DFT results

crystal  space group  case  theory  lowest optical phonon at the zone centre (negative if imaginary) [cm⁻¹]
Sr4Mg2BiAsSb2  Pm  on the lattice of Ba4Mg2BiAsSb2  PET-MAD-S 1.6 (machine-learned potential)  38.11